First-principles data

At the GGA-PBEsol level, Ag3Al (Pm-3m) shows an electronic DOS in a window of about ±0.2 eV centered on the Fermi energy of 0.295 states/eV per atom, a mean magnitude of the group velocity on the Fermi surface of 11.68 10⁵ m/s, an isotropically averaged Drude plasma energy of 8.395 eV and an orientationally averaged ρλ figure of merit of 8.635 10⁻¹⁶ Ω m².

According to r²SCAN, Ga5AlN4Sb2 (Pmm2) has an electronic DOS in a window of about ±0.4 eV centered on the Fermi energy of 0.132 states/eV per atom.

According to HSE, CrRh (P4/mmm) has an electronic DOS in a window of about ±0.2 eV centered on the Fermi energy of 0.473 states/eV per atom, a mean magnitude of the group velocity on the Fermi surface of 7.093 10⁵ m/s, a Voigt–Reuss–Hill shear modulus of 177.3 GPa, an isotropic Young's modulus in the Voigt–Reuss–Hill (VRH) scheme of 444.1 GPa, a C11 of 646.5 GPa and a C12 of 75.34 GPa.

According to PET-OMAD-S (machine-learned potential), CrV4 (R-3m) (P = 12 GPa) has a V/N of 11.8 Å³/atom.